1. gas-phase dissociative electron attachment e⁻ + 1-C6H12 → CH3CH2CHCH2CHCH2⁻ + H, parent molecule: 1-hexene: PBE0-D3(BJ)//ωB97X-D3(BJ) (remark: not checked against measurements) thermochemical threshold energy at 0 K 3.99 eV
2. dissociative electron capture by gaseous CoFCl to give CoF⁻ and atomic chlorine: CCSD(T)//ωB97X-D3(BJ) (remark: not checked against measurements) thermochemical threshold energy at 0 K 2.85 eV
3. gas-phase dissociative ionization e⁻ + InH(NMe2)2 → InH(NMe2)⁺ + NMe2 + 2 e⁻: PBE0-D3(BJ)//ωB97X-D3(BJ) (remark: not checked against measurements) thermochemical threshold energy at 0 K 8.81 eV
4. gas-phase dissociative electron attachment e⁻ + Se(iPr) → Se⁻ + iPr: r2SCAN-D4//ωB97X-D3(BJ) (remark: not checked against measurements) thermochemical threshold energy at 0 K 0.38 eV
5. gas-phase ion-pair formation e⁻ + Si(CH2Ph)Cl3 → SiCl3⁻ + CH2Ph⁺ + e⁻: ωB97M-V//ωB97X-D3(BJ) (remark: not checked against measurements) thermochemical threshold energy at 0 K 7.69 eV
6. the gas-phase dissociative ionization e⁻ + Co(EtCp)H → Co(EtCp)⁺ + H + 2 e⁻: ωB97M-V//ωB97X-D3(BJ) (remark: not checked against measurements) thermochemical threshold energy at 0 K 9.53 eV
7. gas-phase dissociative ionization e⁻ + ZrCl4(PMe3) → ZrCl3(PMe3)⁺ + Cl + 2 e⁻: r2SCAN-D4//ωB97X-D3(BJ) (remark: not checked against measurements) thermochemical threshold energy at 0 K 10.52 eV
8. gas-phase dissociative ionization e⁻ + Hf(NMe2)(OEt) → Hf(NMe2) + OEt⁺ (rearranged) + 2 e⁻: ωB97M-V//ωB97X-D3(BJ) (remark: not checked against measurements) thermochemical threshold energy at 0 K 11.36 eV
9. gas-phase dissociative ionization e⁻ + tBuI → CH3CICH3 + CH3⁺ + 2 e⁻, parent molecule: tert-butyl iodide: CCSD(T)//ωB97X-D3(BJ) thermochemical threshold energy at 0 K 13.52 eV
10. reaction SOI2(g) + e⁻ → SI2⁺(g) + O(g) + 2e⁻: CCSD(T)//ωB97X-D3(BJ) (remark: not checked against measurements) thermochemical threshold energy at 0 K 12.49 eV
11. reaction Ti(NH2)4(g) + e⁻ → Ti(NH2)3⁺(g) + NH2⁻(g) + e⁻: B2GP-PLYP-D3(BJ)//ωB97X-D3(BJ) (remark: not checked against measurements) thermochemical threshold energy at 0 K 9.34 eV
12. gas-phase dissociative electron attachment e⁻ + SH(OMe) → SH⁻ + OCH3: ωB97M-V//ωB97X-D3(BJ) (remark: not checked against measurements) thermochemical threshold energy at 0 K 0.27 eV
13. reaction GeF2(g) + e⁻ → GeF⁺(g) + F(g) + 2e⁻: CCSD(T)//ωB97X-D3(BJ) (remark: not checked against measurements) thermochemical threshold energy at 0 K 13.16 eV
14. the gas-phase ion-pair formation e⁻ + MoOCl(OH) → MoCl(OH)⁺ + O⁻ + e⁻: PBE0-D3(BJ)//ωB97X-D3(BJ) (remark: not checked against measurements) thermochemical threshold energy at 0 K 13.01 eV
15. the gas-phase dissociative ionization e⁻ + CHF=CF → CHFC⁺ + F + 2 e⁻, parent molecule: 1,2-difluorovinyl radical: PBE0-D3(BJ)//ωB97X-D3(BJ) (remark: not checked against measurements) thermochemical threshold energy at 0 K 15.50 eV
16. gas-phase dissociative ionization e⁻ + Cu(OH)(dmap) → Cu(OH) + dmap⁺ (rearranged) + 2 e⁻, dmap: 1-dimethylamino-2-propoxo: ωB97M-V//ωB97X-D3(BJ) (remark: not checked against measurements) thermochemical threshold energy at 0 K 8.03 eV
17. gas-phase electron-impact dissociative ionization e + BF(NH3) → BF⁺ + NH3 + 2e: ωB97M-V//ωB97X-D3(BJ) (remark: not checked against measurements) thermochemical threshold energy at 0 K 11.13 eV
18. H⁻ + P(O)H⁺ ion-pair channel of gas-phase P(O)H2 under electron impact: CCSD(T)//ωB97X-D3(BJ) (remark: not checked against measurements) thermochemical threshold energy at 0 K 11.63 eV
19. CO⁺ + RuBr2 + 2e⁻ fragmentation channel of gas-phase RuBr2(CO) under electron impact: B2GP-PLYP-D3(BJ)//ωB97X-D3(BJ) (remark: not checked against measurements) thermochemical threshold energy at 0 K 15.53 eV
20. gas-phase dissociative electron attachment e⁻ + In(dmp) → In + dmp⁻, dmp: 3-dimethylaminopropyl: r2SCAN-D4//ωB97X-D3(BJ) (remark: not checked against measurements) thermochemical threshold energy at 0 K 2.43 eV
21. dissociation of an isolated CF3CH2CF3 molecule into CF3CH2CF2 and F⁻ upon capture of a free electron, parent molecule: 1,1,1,3,3,3-hexafluoropropane: B2GP-PLYP-D3(BJ)//ωB97X-D3(BJ) (remark: not checked against measurements) thermochemical threshold energy at 0 K 1.89 eV
22. reaction TaHCl(g) + e⁻ → TaCl⁺(g) + H(g) + 2e⁻: PBE0-D3(BJ)//ωB97X-D3(BJ) (remark: not checked against measurements; a ground state's spin is unsure) thermochemical threshold energy at 0 K 10.28 eV
23. gas-phase electron-impact dissociative ionization e + Rh(CO)(PF3) → Rh(PF3)⁺ + CO + 2e: r2SCAN-D4//ωB97X-D3(BJ) (remark: not checked against measurements) thermochemical threshold energy at 0 K 9.69 eV
24. formation of the CHF2CH2⁺/F⁻ ion pair (cation rearranged) in electron collisions with free CH2FCHF2 molecules, parent molecule: 1,1,2-trifluoroethane: r2SCAN-D4//ωB97X-D3(BJ) (remark: not checked against measurements) thermochemical threshold energy at 0 K 8.86 eV